First-principles data

- Ca3La3Os2O12 (P1): r²SCAN density 6.79 g/cm³, energy above the convex hull of competing phases 25 meV atom⁻¹, atomisation energy per atom 6.21 eV per atom